Computed values

| Compound | Symmetry | Case | Functional | Remark | Result |
|---|---|---|---|---|---|
| clean m-ZrO$_{2}$($\bar{1}$11) | - | C atom (bonded to 2 O and C, and to O of the surface) of intact adsorbed acetic acid, coverage 0.75 per nm² | PBEsol ΔSCF on r2SCAN+rVV10 geometries | not checked against measurements; at best metastable, as a reacted form is lower | C 1s binding energy minus that of C bonded to 2 O and C in gaseous AcOH -0.78 eV |
| clean Cu(111) surface | - | reaction [CH3S]* + Hf(NMe2)4 → NMe2* + [CH3S]Hf(NMe2)3 (Hf(NMe2)4 = tetrakis(dimethylamido)hafnium) at a full inhibitor layer of methanethiol (bound by MeSH → CH3S* + ½ H2; 6.1 per nm²), 1.48 nm² cell | rev-vdW-DF2//r2SCAN+rVV10 | not checked against measurements; the separated products may be too high | reaction energy from the separated reactants to the separated products 1.47 eV |
| Ba-Au-Sn compound BaAu$_{2}$Sn$_{2}$ | P4/nmm, #129 | r2SCAN structure | hybrid DFT (HSE06) | - | G/A (ballistic) across (001) 0.291 ×10¹⁵ S/m²; G/A (ballistic) across (100) 0.538 ×10¹⁵ S/m²; G/A (ballistic) across (110) 0.522 ×10¹⁵ S/m²; G/A (ballistic) across (101) 0.519 ×10¹⁵ S/m²; G/A (ballistic) across (111) 0.511 ×10¹⁵ S/m² |
| Cl on O's site in amorphous In-Ga-Zn oxide (In:Ga:Zn = 2:3:1) | - | charge +1, as a chloride ion, with Cl bonded to Ga at 2.44 Å, In at 2.68 Å, In at 2.81 Å, In at 2.84 Å | DFT (r2SCAN) | a learned potential made the glass | highest local vibrational mode frequency of the defect (harmonic, frozen host) 250 cm-1; net charge on that Cl (Bader partitioning) -0.69 e |
| pair of neutral Ca and Xe atoms in vacuum | - | lowest electronic state found | scalar-relativistic r2SCAN | - | highest occupied one-electron energy level at an internuclear separation of 0.6 Å -4.20 eV; highest occupied one-electron energy level at an internuclear separation of 0.7 Å -4.50 eV; highest occupied one-electron energy level at an internuclear separation of 0.8 Å -5.11 eV; highest occupied one-electron energy level at an internuclear separation of 0.9 Å -3.41 eV; highest occupied one-electron energy level at an internuclear separation of 1 Å -2.34 eV; highest occupied one-electron energy level at an internuclear separation of 1.1 Å -3.42 eV |
| a-Si$_{2}$N$_{2}$O with NH$_{2}$, OH and NH surface densities of 1.7, 3.4 and 3.4 nm⁻² | - | reaction O-H* + SnCl4 → O-SnCl3* + HCl, 1.18 nm² cell | rev-vdW-DF2//r2SCAN+rVV10 | r2SCAN+rVV10 missed its lab check on barriers; its edge-sharing tetrahedra may be unusually reactive; one patch of a glass that a learned potential made; the slab has a lower form | activation barrier from the adsorbed state 0.86 eV; transition-state energy relative to the separated reactants -0.24 eV |
| L12 Pb$_{3}$La | Pm$\bar{3}$m, #221 | r2SCAN structure | r2SCAN+SOC + Boltzmann transport with a constant mean free path | the same calculation in r2SCAN missed its lab check; the mean Hall coefficient's sign depends on the scattering that is assumed | 295 K ordinary Hall coeff. (low field, − for electrons, + for holes) 6.51 ×10⁻¹⁰ m³/C |
| polar orthorhombic (Pca21) Hf$_{0.5}$Zr$_{0.5}$O$_{2}$ with Bi on 18.8% of the cation sites and compensating vacancies on 4.69% of the O sites | - | stress-free, one quasi-random Hf13Zr13Bi6O61 cell, uniform polarization reversal with the polar and spacer layers swapping roles | r2SCAN+rVV10 | includes an atom's hop to another site | mean anion displacement between the two polarization states, relative to the cations 0.448 Å; path-averaged effective charge of an anion -1.96 e |